- CH2CH adsorbed on Ni-terminated δ-Ni2Si(100) (axes b < a < c): optB88-vdW//rev-vdW-DF2 (remark: the same calculation in rev-vdW-DF2 missed its lab check) formation energy referenced to gas-phase CH4 and H2 1.77 eV
- Rh(C2H4)2Cp adsorbed on Rh(111) precovered with 5.1 H per nm², 1.57 nm² surface supercell: rev-vdW-DF2 (remark: this method missed its lab check on clean surfaces) formation energy (against Rh(C2H4)2Cp(g)) -1.35 eV, adsorption energy relative to that on the clean surface (positive = destabilized) 0.05 eV
- F dopant at the O site of amorphous In-Ga-O with cation ratio In:Ga = 1:2, O site originally coordinated by three Ga at 1.87, 1.88 and 2.04 Å, Fermi level at the CBM, relative to ½F2 and ½O2: HSE06 (relaxed in HSE06) (remark: a learned potential made the glass; not checked against measurements; one site in one model) ΔE_f (charge +1) -0.14 eV, ΔE_f (charge -1) 1.09 eV
- CHNH2 adsorbate on Pt(111): optB88-vdW//rev-vdW-DF2 (remark: the same calculation in rev-vdW-DF2 missed its lab check) ΔE_form with CH4, NH3 and H2 gases as the energy reference 0.56 eV
- CH2 on the silicon-terminated IrSi(011) surface, Miller index referred to axes b < a < c: r²SCAN+rVV10//rev-vdW-DF2 (remark: the same calculation in rev-vdW-DF2 missed its lab check) formation energy referenced to gas-phase CH4 and H2 0.61 eV
- OH* on Si-terminated NiSi2(111): RPBE//rev-vdW-DF2 (remark: the same calculation in rev-vdW-DF2 missed its lab check) formation energy referenced to gas-phase H2O and H2 -0.86 eV
- F dopant at the O site of amorphous Ga-Zn-O with cation ratio Ga:Zn = 1:1, O site with Ga–O = 1.80 Å and Zn–O = 1.85, 1.96 Å before defect formation, E_F = E_CBM, chemical potentials from ½F2 and ½O2: HSE06 (remark: a learned potential made the glass; not checked against measurements; one site in one model; includes a lasting rearrangement of the glass) ΔE_f (charge +1) -0.08 eV
- Mo(CO) adsorbed on Mo(110) precovered with 8.0 O per nm², 1.12 nm² cell: RPBE//rev-vdW-DF2 (remark: the same calculation in rev-vdW-DF2 missed its lab check on clean surfaces; the layer rearranges into a higher form than its reference, and a lower one may exist) formation energy referenced to solid Mo and gas-phase CH4, H2O and H2 3.14 eV, adsorption energy relative to that on the clean surface (positive = destabilized) 1.00 eV
- CH3C(CH)O adsorbed on Ni/Si-terminated NiSi(111): optB88-vdW//rev-vdW-DF2 (remark: the same calculation in rev-vdW-DF2 missed its lab check) ΔE_form with CH4, H2O and H2 gases as the energy reference 1.53 eV
- CCCC* on Si-terminated Mo3Si(110): RPBE//rev-vdW-DF2 (remark: the same calculation in rev-vdW-DF2 missed its lab check) formation energy referenced to gas-phase CH4 and H2 8.33 eV
- molecular O2 interstitial defect in low-density a-InGaZnO4 (5.24 g/cc), at the edge of a void, where it stays an S = 1 O2 molecule at net charge 0, neither O attached to a metal, electron chemical potential at the CBM, O2 gas reservoir: HSE06 (relaxed in HSE06) (remark: a learned potential made the glass; not checked against measurements, and a related check on crystals missed; without dispersion; one site in one model) ΔE_f (charge -1) 0.23 eV, ΔE_f (charge -2) -0.50 eV
- V_Si near the SiO2/Si0.75Ge0.25(001) interface (Si0.75Ge0.25 pseudomorphic to Si), 8.9 Å into the Si0.75Ge0.25 from interface 2, at a site bonded to 1 Ge + 3 Si, Fermi level at the VBM of Si0.75Ge0.25, against Si: HISS (remark: one site in one model; not checked against measurements) ΔE_f, charge state +2 4.42 eV, ΔE_f, charge state 0 4.36 eV
- an interstitial O2 molecule in amorphous In-Ga-Zn oxide (In:Ga:Zn = 1:2:1), at a site beside a void where it rests at charge 0 as a triplet O2 molecule, with O bonded to In at 2.59 Å, and O bonded to In at 2.45 Å, Fermi level at the conduction band minimum, against O2 gas: r2SCAN (remark: a learned potential made the glass; not checked against measurements, and a related check on crystals missed; without dispersion; one site in one model; includes a lasting rearrangement of the glass) ΔE_f (charge -1) -0.82 eV
- O_i in amorphous In2O3, at a site where it rests at charge 0 as a peroxide ion, with O bonded to In at 2.17 Å, In at 2.46 Å, In at 2.46 Å, and O bonded to In at 2.12 Å, In at 2.22 Å, Fermi level at the conduction band minimum, against ½O2: HISS (remark: a learned potential made the glass; not checked against measurements, and a related check on crystals missed; a single hole may be bound too weakly; one site in one model; includes a lasting rearrangement of the glass) ΔE_f (charge -1) 0.68 eV
- CoO[MeC(NMe)2] on the Co(0001) surface, Me-amd: N,N'-dimethylacetamidinate: rev-vdW-DF2 (remark: this method missed its lab check) formation energy relative to Co(s), CH4(g), NH3(g), H2O(g) and H2(g) 3.66 eV
- interstitial F in non-crystalline In-Zn oxide of metal ratio In:Zn = 1:5, fluoride bridging three Zn atoms when the charge is -1, Zn–F bonds 2.04 Å, 2.16 Å and 2.33 Å long, E_F at the conduction band bottom, F chemical potential taken from ½F2: DD-PBE0 (remark: a learned potential made the glass; not checked against measurements; one site in one model) ΔE_f (charge -1) -3.28 eV
- N on O's site in amorphous In-Ga-Zn oxide (In:Ga:Zn = 3:2:1), at an O site originally bonded to Ga at 1.88 Å, Zn at 2.15 Å, In at 2.17 Å, Ga at 2.25 Å, Fermi level at the conduction band minimum, against ½N2 and ½O2: HSE06 (remark: a learned potential made the glass; not checked against measurements, and a related check on crystals missed; a single hole may be bound too weakly; one site in one model) ΔE_f (charge 0) 4.50 eV
- SiBr on the Mo/Si-terminated (110) surface of tetragonal MoSi2: RPBE//rev-vdW-DF2 (remark: the same calculation in rev-vdW-DF2 missed its lab check; some starts fell apart, so it may be short-lived) ΔE_form with SiH4, HBr and H2 gases as the energy reference -1.03 eV
- interstitial fluorine in amorphous indium gallium zinc oxide (In:Ga:Zn = 2:2:1), fluoride site in the -1 state, F–cation distances 2.01 Å (Zn), 2.24 Å (In), 2.27 Å (In), E_F at the CB edge, vs. ½F2: r2SCAN (remark: a learned potential made the glass; not checked against measurements; one site in one model) ΔE_f (charge -1) -3.75 eV
- (O2)_i in a-InZnO (In:Zn = 5:1), at the edge of a void, where it stays an S = 1 O2 molecule at net charge 0, neither O attached to a metal, electron chemical potential at the CBM, O2 gas reservoir: HSE06 (remark: a learned potential made the glass; not checked against measurements, and a related check on crystals missed; without dispersion; one site in one model) ΔE_f (charge 0) 0.66 eV, ΔE_f (charge -1) 0.64 eV
- near-interface Si vacancy in SiO2/Si(111), 0.9 Å into the Si from interface 1, at a site bonded to 1 O + 3 Si, Fermi level at the VBM of Si, against Si: HISS (remark: one site in one model; not checked against measurements) ΔE_f, charge state -1 5.05 eV
- CH3CCH2 adsorbed on an aluminum-terminated γ-TiAl(110) slab: optB88-vdW//rev-vdW-DF2 (remark: the same calculation in rev-vdW-DF2 missed its lab check) formation energy referenced to gas-phase CH4 and H2 2.54 eV
- interstitial O in amorphous In-Ga oxide (In:Ga = 2:1), at a site where it rests at charge 0 as a peroxide ion, with O bonded to Ga at 1.98 Å, In at 2.30 Å, In at 2.32 Å, and O bonded to Ga at 2.13 Å, In at 2.13 Å, Fermi level at the conduction band minimum, against ½O2: HSE06 (remark: a learned potential made the glass; not checked against measurements, and a related check on crystals missed; a single hole may be bound too weakly; one site in one model) ΔE_f (charge -1) 0.81 eV
- Ru(C2H5)Cp adsorbed on Ru(10-15): RPBE//rev-vdW-DF2 (remark: the same calculation in rev-vdW-DF2 missed its lab check) reaction energy of formation from solid ruthenium, gaseous CH4 and gaseous H2 7.18 eV
- V_O near the a-Al2O3/β-Ga2O3(-201) interface, 0.7 Å into the amorphous Al2O3 from interface 2, at a site bonded to 2 Al + 2 Ga, Fermi level at the VBM of β-Ga2O3, against O2 molecules: r2SCAN (remark: one site in one model; not checked against measurements) ΔE_f, charge state +1 2.88 eV, ΔE_f, charge state 0 5.71 eV
- vacant N site near the interface of Si3N4 on both polar faces of Al0.25Ga0.75N, 3.7 Å deep in a-Si3N4 on N-face Al0.25Ga0.75N (000-1), interface 2, 3 Si neighbours, Fermi level at the Al0.25Ga0.75N valence-band maximum, chemical potential from the N2 molecule: HSE06 (remark: one site in one model; not checked against measurements) ΔE_f, charge state +2 -0.43 eV, ΔE_f, charge state +1 -0.02 eV
- CH3CHC on the Si/Ti-terminated C54 TiSi2(131) surface (a < b < c setting): optB88-vdW//rev-vdW-DF2 (remark: the same calculation in rev-vdW-DF2 missed its lab check) formation energy referenced to gas-phase CH4 and H2 2.17 eV
- nitrogen substituting for oxygen in amorphous indium gallium zinc oxide (In:Ga:Zn = 1:1:4), O site initially coordinated by four Zn (1.94, 1.99, 2.01, 2.02 Å), Fermi level at the CBM, chemical potentials from ½N2 and ½O2: HSE06 (relaxed in HSE06) (remark: a learned potential made the glass; not checked against measurements, and a related check on crystals missed; one site in one model; may include the glass's own relaxation; includes a lasting rearrangement of the glass) ΔE_f (charge +1) 5.28 eV
- cyclo[CH(SiCl)CHCHCHCH](ads) on CoSi(100), Co/Si-terminated: rev-vdW-DF2 (remark: this method missed its lab check) formation energy referenced to gas-phase HCl, SiH4, CH4 and H2 3.01 eV
- Al(CH3CH(CH2)CH3)(CH2CHCH2) adsorbed on Al/Rh-terminated RhAl(110): r²SCAN+rVV10//rev-vdW-DF2 (remark: the same calculation in rev-vdW-DF2 missed its lab check) reaction energy of formation from solid aluminum, gaseous CH4 and gaseous H2 3.93 eV
- SiClOC(CH3)(CHC(CH3)(O)) adsorbed on Sc/Si-terminated ScSi(010) (axes c < a < b): RPBE//rev-vdW-DF2 (remark: the same calculation in rev-vdW-DF2 missed its lab check; the program warned about an electronic state) formation energy relative to CH4(g), H2O(g), SiH4(g), HCl(g) and H2(g) 3.62 eV
- oxygen interstitial close to the amorphous SiO2/amorphous InGaZnO4 interface, depth of 1.1 Å in amorphous InGaZnO4 from interface 2, 3 In neighbor(s) in charge state +2, 1 Ga and 2 Zn neighbor(s) in charge state -2, E_F = E_VBM of a-InGaZnO4, referenced to molecular O2: HISS (remark: one site in one model; not converged with the cell's size; not checked against measurements) ΔE_f, charge state -2 5.59 eV